Calculated properties

Q: What does a learned potential, on a structure that the potential relaxed and DFT didn't give for LaAlF6 (Pnma)?
A: The V_MLIP (MLIP-relaxed geometry, not DFT-relaxed) is 13.36 Å³ per atom, the formation energy from a machine-learning potential on its own relaxed structure without DFT relaxation is -4.108 eV atom⁻¹ and the ΔE_MLIP vs. competing phases (MLIP-relaxed, not DFT-relaxed) is 104 meV atom⁻¹.